Computed values

Compound  Space group  System  Theory  Remark  Result  experiment
CoNiRuTa  Pmmm, no. 47  -  DFT-r2SCAN  doubtful: it includes the strain energy of another functional's geometry  formation enthalpy -0.24 eV per atom  -
cubic Na3Sb  Fm-3m  -  GW (G₀W₀@PBE)  -  calculated Eg (direct) 1.109 eV  Na3Sb (α, P63/mmc): band gap 1.1 eV
Mo₂N₅W₃  Cm, no. 8  -1% biaxial strain parallel to (100)  DFT-r2SCAN  -  volume per atom 10.0 Å3/atom  -
SSeTeZn₃  P3m1, no. 156  +0.75% biaxial strain parallel to (0001)  PBE+D3(BJ)  -  directional harmonic mean hole mass ⟨1/mh*⟩⁻¹ 0.234 m₀; energy difference ΔE with respect to the unstrained lattice 0.958 meV/atom; mean in-plane stress σ∥ (positive = tensile) 0.896 GPa  -
CdI₄Sn  C2/m, no. 12  -  DFT (LDA)  -  formation enthalpy -0.88 eV per atom  -
MgGeN₂ (magnesium germanium nitride)  P3m1, no. 156  -0.75% biaxial strain parallel to (0001)  DFT (LDA)  -  energy difference ΔE with respect to the unstrained lattice 1.321 meV/atom; mean in-plane stress σ∥ (positive = tensile) -2.535 GPa  -
CoLa₂O₆Sn  Fm3̄m, no. 225  pressurized to 10 GPa  DFT-PBE  -  a-axis length 7.836 Å; density ρ 7.612 g/cm³; average nearest-neighbor distance ⟨dNN⟩ 2.085 Å  -
CoFe₂MnNi₂  P2/m, no. 10  [010] axis strained uniaxially by +0.8%  DFT-PBE  -  a-axis length 4.154 Å; unit-cell edge length b 2.784 Å; c-axis length 6.223 Å; density ρ 8.102 g/cm³; average nearest-neighbor distance ⟨dNN⟩ 2.459 Å; minimum distance from Co to its nearest neighbors 2.485 Å  -
MoN₂W  P3m1, no. 156  [0001] axis strained uniaxially by +2.25%  DFT-PBE  -  density of states N(E) averaged over approximately EF ± 0.2 eV 0.693 states/eV per atom; energy difference ΔE with respect to the unstrained lattice 7.982 meV/atom; uniaxial stress σ (positive in tension) 9.977 GPa  -
Se₄SnV  -  free-standing 2D crystal  DFT-PBEsol  doubtful  spin polarisation of the electronic states near the Fermi level 50.59 %; largest local magnetic moment (spin contribution) 0.840 μ_B  -
Ba3SiSe  P3m1  -  PET-OMat-S (machine-learned potential)  without LO-TO splitting  highest-frequency Γ mode without LO–TO splitting 211 cm-1  -
GeHfTe₄  Cmc2₁, no. 36  +0.75% biaxial strain parallel to (010)  PBE+D3(BJ)  -  energy difference ΔE with respect to the unstrained lattice 0.691 meV/atom; mean in-plane stress σ∥ (positive = tensile) 0.636 GPa  -
Mo₆NiRu  Pm3̄, no. 200  [001] axis strained uniaxially by -1.5%  PET-OMat-S (machine-learned potential)  -  energy difference ΔE with respect to the unstrained lattice 3.218 meV/atom; uniaxial stress σ (positive in tension) -4.961 GPa  -
I₂In₂P₂Zn  R3m, no. 160  lattice parameters set to ZnIn₂P₂Br₂ values  rVV10  -  calculated band gap 0.00 eV  -
N₂NbTa  P3m1, no. 156  -  DFT-PBE  -  volume per atom 13.2 Å3/atom  -
Fe2PtNi  Pmmm  -  BLYP  doubtful: it includes the strain energy of another functional's geometry  formation enthalpy -0.10 eV per atom  -